Simulation summary

formula & system & method & remark & formation energy at the electrode's Fermi level (against bcc Nb and hcp Hf) [eV] \\
\hline
Nb on Hf's site in a stack of monoclinic HfO2(010) between TiN(001) electrodes with 3.7 more O per nm² & 2.9 Å from the outermost electrode plane at interface 1, site bonded to 6 O, 9.4×10¹³ cm⁻² & DFT (r2SCAN) & one site in one model; not checked against measurements & 2.71 \\